Computed values

DFT (r2SCAN) gives a sheet of CdBi2Te4 (on the lattice of MnBi2Te4) a mean distance to the nearest neighbour of 3.035 Å, a height between the outermost atoms of 11.10 Å and a mean distance from the Cd site to its 6 nearest neighbours of 3.026 Å.
DFT (r2SCAN) predicts that CsRbOs$_4$O$_{12}$ (I-4m2) (-3% biaxial strain in the (001) plane) has a density of states within about 0.4 eV of the Fermi level of 0.481 states/eV per atom.
DFT-PBE gives CdCuW2O8 (P2) a volume of 12.3 Å³/atom.
DFT-PBEsol gives HfTaFe$_4$ (P6$_3$mc) a net moment of 0.95 μB/atom.
DFT (r2SCAN) gives La3MnSnO8 (Cmcm) a largest spin moment on one atom of 1.810 μB.
DFT-PBE gives ordered Sc$_{0.8}$In$_{0.2}$N (Immm) (+1.6% biaxial strain in the (010) plane) a mean electron mass of 0.32 m_e.
MACE-MPA-0 (machine-learned potential) gives MnCoPt$_6$ (Pmm2) an energy of formation of -0.14 eV/atom.
DFT-PBEsol gives an isolated sheet of VReTe$_4$ a mean electron mass of 0.55 m_e.
PBE+D3(BJ) gives Zn$_3$SeTe$_2$ (P3m1) (remark: without LO-TO splitting) a top optical phonon of 219 cm-1.
DFT (r2SCAN) predicts that Ti$_6$GaSb (P-6m2) (at 7.5 GPa) has a change in volume of -5.097 %.
SCAN predicts that Ru$_4$HgPb (P-6m2) (remark: doubtful: it includes the strain energy of another functional's geometry) has an energy of formation of 0.77 eV/atom.
DFT-PBEsol predicts that BaMoO3 (Pm-3m) (on the lattice of BaPbO3) has a mean distance to the nearest neighbour of 2.325 Å and a mean distance from the Mo site to its 6 nearest neighbours of 2.147 Å.
SevenNet-0 (machine-learned potential) predicts that BaCaCd$_2$O$_4$ (P4/mmm) has an elastic constant C11 of 198.6 GPa, an elastic constant C12 of 122.5 GPa, an elastic constant C13 of 15.34 GPa, an elastic constant C33 of 118.8 GPa and an elastic constant C44 of -21.70 GPa.
MEAM (force field) gives palladium (Fd-3m) a shear modulus (Hill average) of 84.66 GPa, a Young's modulus (Hill average) of 215.8 GPa, an elastic constant C11 of 259.0 GPa, an elastic constant C12 of 109.8 GPa, an elastic constant C44 of 92.11 GPa and a Poisson's ratio (Hill average) of 0.275. Experiment gives Pd (Fm-3m) a shear modulus of 44.1 GPa (polycrystal, 293 K) and a Poisson's ratio of 0.3893 (298 K, quasi-isotropic). Experiment gives Pd (fcc, Fm-3m) a Young's modulus of 117 GPa.
DFT-PBEsol gives GeSiN$_2$O (P2$_1$) (remark: doubtful) a hole mass (harmonic mean over directions) of 7.468 m_e.
rigid-ion Morse (force field) gives Ba$_2$ZrTiO$_6$ (Amm2) (remark: doubtful) a volume of 13.9 Å³/atom.
DFT (LDA) predicts that PbSnO$_2$ (Pma2) (+1% biaxial strain in the (001) plane) has a hole mass (harmonic mean over directions) of 1.183 m_e, an energy relative to the unstrained cell of 1.359 meV/atom and a mean in-plane stress, positive in tension of 1.190 GPa.
optB86b-vdW predicts that RhNi (R-3m) has a net moment of 0.41 μB/atom.
DFT-PBEsol gives SnGeSi$_4$ (P-1) (-1% uniaxial strain along [010]) a longest distance from Ge to its first shell of neighbours of 2.632 Å and a mean transverse strain of 0.228 %.
DFT-PBEsol predicts that Y$_3$InAlN$_5$ (Cm) has a volume of 13.1 Å³/atom.
DFT-PBEsol gives Sr$_3$ZrTi$_2$O$_9$ (P-3m1) (-1.5% biaxial strain in the (11-20) plane) a lattice constant a of 5.566 Å, a lattice constant c of 6.794 Å, a density of 5.341 g/cm³, a mean distance to the nearest neighbour of 2.099 Å, a shortest distance from Sr to its first shell of neighbours of 2.733 Å and a longest distance from Sr to its first shell of neighbours of 2.850 Å.
GW (G0W0@LDA) predicts that rock-salt LiCl (Fm-3m) has a calculated band gap of 8.96 eV. Experiment gives it a band gap of 9.5 eV (approximate, exciton absorption not clearly separated, optical absorption).
DFT-PBEsol gives TiIrSi$_2$ (Pmmm) an energy of formation of -0.61 eV/atom.
PBEsol+U gives Mg$_4$MnO$_5$ (R-3m) (+0.8% uniaxial strain along [0001]) a calculated band gap of 2.49 eV.